Simulation summary

Q: What does HSE06 give for orthorhombic La$_{3}$SbO$_{7}$ (space group Cmcm)?
A: The calculated energy gap is 4.6 eV.

Q: What does DD-RSH-CAM with spin-orbit coupling give for trigonal Ta$_{4}$Sr$_{5}$O$_{15}$ (space group P$\bar{3}$c1)?
A: The calculated energy gap is 6.1 eV.
Experimentally, Ta4Sr5O15 (hexagonal, P-3m1) has a band gap of 4.75 eV (powder).

Q: What does HSE06 give for hexagonal TbCsS$_{2}$ (space group P6$_{3}$/mmc) (remark: 4f levels left out)?
A: The calculated energy gap is 3.1 eV.

Task: estimate the r2SCAN result for trigonal CuLaTe$_{2}$ (space group P3m1).
Answer: calculated energy gap 1.1 eV

Task: estimate the DD-r2SCANH result for rhombohedral ErScB$_{2}$O$_{6}$ (space group R$\bar{3}$) (remark: 4f levels left out).
Answer: calculated energy gap 8.3 eV

Q: What does r2SCAN give for tetragonal Al$_{2}$Ga$_{2}$Sr (space group I4/mmm)?
A: The calculated energy gap is 0.0 eV.

Q: What does HSE06+D3 give for tetragonal ordered AlSb$_{0.5}$P$_{0.5}$ (space group I$\bar{4}$2d)?
A: The calculated energy gap is 1.7 eV.

Q: What does r2SCAN give for Li6UO6 (space group R-3m)?
A: The calculated energy gap is 2.4 eV.

Q: What does r2SCAN+rVV10 give for B1 lanthanum arsenide?
A: The calculated energy gap is 0.0 eV.

Q: What does HSE06 give for α-BaHfP$_{2}$O$_{8}$?
A: The calculated energy gap is 6.8 eV.

Task: estimate the HSE06 result for Cu4GeO4 (space group P42/n).
Answer: calculated energy gap 1.7 eV

Task: estimate the DD-r2SCANH with spin-orbit coupling result for 8H-ZnS (space group P63mc).
Answer: calculated energy gap 3.9 eV
Experiment gives it a band gap of 3.83 eV (8H).